We ran DFT-PBEsol on VCuGa2 [P4/mmm] and found that its D(E) averaged from about 0.2 eV below to about 0.2 eV above E_F is 0.352 states/eV per atom, its mean carrier speed at the Fermi energy is 4.218 10⁵ m/s, its Voigt–Reuss–Hill shear modulus is 81.62 GPa, its Young's modulus (Voigt–Reuss–Hill average) is 207.6 GPa, its stiffness matrix element C11 is 245.2 GPa and its stiffness matrix element C12 is 100.5 GPa.
When AgAu5Cd2 [I4/mmm] is calculated with SOGGA, the D(E) averaged from about 0.2 eV below to about 0.2 eV above E_F is 0.298 states/eV per atom.
We ran PBEsol+D3 on Cu4S3O [I-42m] (at 2.5 GPa) and found that its D(E) averaged from about 0.2 eV below to about 0.2 eV above E_F is 0.415 states/eV per atom.
We ran DFT-HSE06 on TiNbVN3 [Cm] and found that its D(E) averaged from about 0.2 eV below to about 0.2 eV above E_F is 0.463 states/eV per atom.
When CaTiCu2 [P4/mmm] is calculated with DFT-r2SCAN, the D(E) averaged from about 0.2 eV below to about 0.2 eV above E_F is 0.754 states/eV per atom, the mean carrier speed at the Fermi energy is 3.009 10⁵ m/s, the spin polarization near E_F is 17.33 %, the highest spin moment of any atom is 0.413 μB, the Drude plasma energy ħω_p averaged over directions is 3.707 eV and the ħω_p,ab is 4.226 eV.
We ran optB86b-vdW on In2Pb [C2/m] and found that its D(E) averaged from about 0.2 eV below to about 0.2 eV above E_F is 0.438 states/eV per atom.
When BaCaNi2Ru2Ge4 [C222] is calculated with DFT-HSE06, the D(E) averaged from about 0.2 eV below to about 0.2 eV above E_F is 0.268 states/eV per atom.
We ran r2SCAN+rVV10 on HfNi2Si2 [I4/mmm] (at 15 GPa) and found that its D(E) averaged from about 0.2 eV below to about 0.2 eV above E_F is 0.494 states/eV per atom.
When BaCu2 [P6/mmm] is calculated with DFT-PBEsol, the D(E) averaged from about 0.2 eV below to about 0.2 eV above E_F is 0.429 states/eV per atom, the mean carrier speed at the Fermi energy is 5.305 10⁵ m/s, the Voigt–Reuss–Hill shear modulus is 20.76 GPa, the Young's modulus (Voigt–Reuss–Hill average) is 54.10 GPa, the stiffness matrix element C11 is 78.55 GPa and the stiffness matrix element C12 is 37.11 GPa.
We ran DFT (LDA) on MoSn2Se6 [C2/m] and found that its D(E) averaged from about 0.2 eV below to about 0.2 eV above E_F is 0.459 states/eV per atom, its highest spin moment of any atom is 0.000 μB and its spin polarization near E_F is 21.01 %.
When CaInSeS [R3m] is calculated with HSE12s, the D(E) averaged from about 0.2 eV below to about 0.2 eV above E_F is 0.640 states/eV per atom and the mean carrier speed at the Fermi energy is 2.590 10⁵ m/s.
When MgLa2Y [P4mm] (+1.6% biaxial strain in the (001) plane, other dimensions held) is calculated with SOGGA, the D(E) averaged from about 0.2 eV below to about 0.2 eV above E_F is 1.256 states/eV per atom, the mean carrier speed at the Fermi energy is 2.856 10⁵ m/s, the total energy per atom referenced to zero strain is 3.263 meV/atom and the mean in-plane stress σ_∥ (positive = tensile) is 1.082 GPa.
We ran DFT-PBEsol on AlZn3 [R-3m] (-1.5% biaxial strain in the (0001) plane) and found that its D(E) averaged from about 0.2 eV below to about 0.2 eV above E_F is 0.296 states/eV per atom.
When Fe7Al2 [P-3m1] (at 9 GPa) is calculated with DFT-r2SCAN, the D(E) averaged from about 0.2 eV below to about 0.2 eV above E_F is 0.487 states/eV per atom, the spin polarization near E_F is -33.89 % and the highest spin moment of any atom is 2.578 μB.
We ran DFT (LDA) on Ta2CrIr [P4/mmm] (-1.2% biaxial strain in the (001) plane) and found that its D(E) averaged from about 0.2 eV below to about 0.2 eV above E_F is 0.624 states/eV per atom, its mean carrier speed at the Fermi energy is 3.886 10⁵ m/s, its total energy per atom referenced to zero strain is 2.746 meV/atom and its mean in-plane stress σ_∥ (positive = tensile) is -2.729 GPa.
We ran AM05 on In3GaP2Sb2 [R3m] (+3.6% biaxial strain in the (0001) plane, other dimensions held) and found that its D(E) averaged from about 0.2 eV below to about 0.2 eV above E_F is 0.045 states/eV per atom.